Compound; Symmetry; Case; Functional; Remark; Principal ²⁹Si hyperfine value (smallest in size) [MHz]; Principal ²⁹Si hyperfine value (middle in size) [MHz]; Principal ²⁹Si hyperfine value (largest in size) [MHz]
diamond cubic silicon; Fd3̄m, #227; Au-C pair (Au_Si–C_Si), charge -1, spin 1, about C3v symmetry, nucleus: Si with 4 Si at 2.35 to 2.37 Å, 3.82 Å from the atom with the most spin, mean of 6 alike; hybrid DFT (HSE06); the isotropic part lacks core polarization; -9.11; -9.70; -15.2
α-quartz silica; -; B-Mg pair (B_Si–Mg_Si), charge -2, spin 1/2, about C1 symmetry, nucleus: Si with 4 O at 1.59 to 1.62 Å, 3.48 Å from the atom with the most spin; hybrid DFT (HSE06); the isotropic part lacks core polarization; 0.69; 1.79; 2.28
HfSiO4; I41/amd; F on O's site, charge 0, spin 1/2, about Cs symmetry, nucleus: Si with 4 O at 1.64 to 1.66 Å and 1 Si at 2.66 Å, 2.66 Å from the atom with the most spin; hybrid DFT (HSE06); "this charge is never the stable one; the isotropic part lacks core polarization"; 7.36; 7.55; -14.5
zinc-blende silicon carbide; -; O-vacancy pair (O_C–V_Si), 3C polytype, charge +1, spin 3/2, about C3v symmetry, nucleus: Si with 4 C at 1.85 to 1.89 Å, 1.85 Å from the atom with the most spin, mean of 3 alike; hybrid DFT (HSE06); "a state with opposed spins is lower; not HSE06's ground state; the isotropic part lacks core polarization"; 10.9; 11.0; 11.3